First-principles data

Task: estimate the r2SCAN+rVV10 with HSE06 band edges result for a Eu substitutional on Mg in monoclinic Mg₃Te₂Se (Cc) (4a (0, 0.07, 0)).
Answer: no. of unpaired e⁻ (charge +1) 6 and no. of unpaired e⁻ (charge 0) 7